O vacancy near the interface of the (001) face of monoclinic ZrO₂ on amorphous SiO₂, m-ZrO₂, 5.9 Å from interface 1, 3×Zr coordination / r2SCAN (remark: one site in one model; the same calculation in HSE06 missed its lab check) / effective correlation energy U_eff at charge state +1 0.53 eV / effective correlation energy U_eff at charge state 0 0.87 eV / effective correlation energy U_eff at charge state -1 0.19 eV
near-interface V_O, SiO₂ on Si-strained Si₀.₇₅Ge₀.₂₅(001), d = 2.7 Å from interface 1 into a-SiO₂, local coordination 2 × Si / HISS (remark: one site in one model; not converged with the cell's size; the same calculation in HSE06 missed its lab check) / effective correlation energy U_eff at charge state +1 -2.43 eV
an O vacancy near the interface of HfO2/SiO2 on Si(001), 2.6 Å into the amorphous SiO2 from interface 3, the second interface of SiO2 with HfO2, at a site bonded to 1 Hf + 1 Si / r2SCAN (remark: one site in one model; the same calculation in HSE06 missed its lab check) / effective correlation energy U_eff at charge state +1 0.20 eV
amorphous indium gallium oxide (2:1 In:Ga) with one O replaced by N, at an O position whose bonds measured 1.87 and 1.92 Å to Ga and 2.24 Å to In before the defect was introduced / HISS (remark: a learned potential made the glass; not checked against measurements, and a related check on crystals missed; a single hole may be bound too weakly; one site in one model; may include the glass's own relaxation) / effective two-electron correlation energy (U_eff) -1.04 eV
self-trapped holes (a peroxide at charge +2) in amorphous In-Ga-Zn oxide (In:Ga:Zn = 1:1:2), on atoms within a few Å of an O site at the top of the valence band, originally bonded to Ga at 1.82 Å, Zn at 1.90 Å, Zn at 2.03 Å, Zn at 2.22 Å / HISS (remark: a learned potential made the glass; not checked against measurements, and a related check on crystals missed; a single hole may be bound too weakly; one site in one model; includes a lasting rearrangement of the glass) / effective two-electron correlation energy (U_eff) -0.02 eV
N on O's site in amorphous In-Ga-Zn oxide (In:Ga:Zn = 5:1:3), at an O site originally bonded to Zn at 1.90 Å, Zn at 2.10 Å, In at 2.11 Å, In at 2.15 Å / r2SCAN (remark: a learned potential made the glass; not checked against measurements, and a related check on crystals missed; a single hole may be bound too weakly; one site in one model) / effective two-electron correlation energy (U_eff) 0.14 eV
single oxygen vacancy near the interface between (100)-oriented orthorhombic Hf₀.₅Zr₀.₅O₂ and the amorphous SiO₂ beneath it, d = 5.7 Å from interface 1 into a-SiO₂, local coordination 2 × Si / TASK (remark: one site in one model; includes a wider rearrangement of the stack; not converged with the cell's size; the same calculation in HSE06 missed its lab check) / effective correlation energy U_eff at charge state +1 0.38 eV
interstitial H near the SiO₂/Si(111) interface, 0.1 Å from interface 2 in a-SiO₂, bonded to 2 Si for q = +1 and to 1 Si for q = -1 / HISS (remark: one site in one model; the same calculation in HSE06 missed its lab check) / effective correlation energy U_eff at charge state 0 0.04 eV
interstitial O in amorphous In-Ga-Zn-O with an In:Ga:Zn atomic ratio of 4:1:1, site geometry at q = 0: peroxide, O(1)–In 2.16, 2.18 Å, O(2)–Zn 2.07 Å, O(2)–In 2.32, 2.40 Å / HISS (remark: a learned potential made the glass; not checked against measurements, and a related check on crystals missed; a single hole may be bound too weakly; one site in one model) / effective two-electron correlation energy (U_eff) -1.03 eV
an N vacancy near the interface of SiO2 on GaN(1-100), 1.8 Å into the GaN from interface 2, at a site bonded to 4 Ga / TASK (remark: one site in one model; the defect moves or rebonds away from this site; a charge may be bound only by the small cell; the same calculation in HSE06 missed its lab check) / effective correlation energy U_eff at charge state +2 1.42 eV / effective correlation energy U_eff at charge state +1 3.83 eV
oxygen interstitial in melt-quenched amorphous InGaZnO₄ (270 K/ps), at a site where it rests at charge 0 as a peroxide ion, with O bonded to Zn at 2.00 Å, In at 2.07 Å, Ga at 2.30 Å, and O bonded to Ga at 1.95 Å, In at 2.31 Å, In at 2.56 Å / HSE06 (relaxed in HSE06) (remark: a learned potential made the glass; not checked against measurements, and a related check on crystals missed; one site in one model; includes a lasting rearrangement of the glass) / effective two-electron correlation energy (U_eff) -0.58 eV
O₂ molecule at an interstitial site in amorphous InGaZnO with an In:Ga:Zn ratio of 3:2:1, void-adjacent site whose q = 0 configuration is triplet O₂ bound end-on to In, O–In = 2.58 Å, distal O not metal-bound / HISS (remark: a learned potential made the glass; not checked against measurements, and a related check on crystals missed; one site in one model) / effective two-electron correlation energy (U_eff) 0.30 eV
indium on the hafnium site near the interface of a-HfO₂ on a-InGaZn₄O₇, d = 0.7 Å from interface 1 into a-HfO₂, local coordination 5 × O / HISS (remark: one site in one model; the same calculation in HSE06 missed its lab check) / effective correlation energy U_eff at charge state 0 -0.24 eV
N on O's site in amorphous Ga-Zn oxide (Ga:Zn = 1:2), at an O site originally bonded to Zn at 1.96 Å, Zn at 1.97 Å, Zn at 1.99 Å, Zn at 2.00 Å / HSE06 (remark: a learned potential made the glass; not checked against measurements, and a related check on crystals missed; a single hole may be bound too weakly; one site in one model) / effective two-electron correlation energy (U_eff) 1.00 eV
a Ge vacancy near the interface of pseudomorphic Si0.75Ge0.25 on Si(001), 7.6 Å into the Si0.75Ge0.25 from interface 1, at a site bonded to 2 Ge + 2 Si / r2SCAN (remark: one site in one model; a nearby site is lower; a lower state of another sort isn't counted; the same calculation in HSE06 missed its lab check) / effective correlation energy U_eff at charge state -1 0.08 eV
an O vacancy near the interface of Si4O5N2 on Si(001), 3.4 Å into the amorphous Si4O5N2 from interface 2, at a site bonded to 2 Si / HISS (remark: one site in one model; the same calculation in HSE06 missed its lab check) / effective correlation energy U_eff at charge state +1 -1.15 eV